Calculations on Pb substituting for Sc in Sc2C (P-3m1) (1 in 18) with r2SCAN+SOC yield a DOS near EF (about ±0.4 eV) of 0.673 states/eV per atom.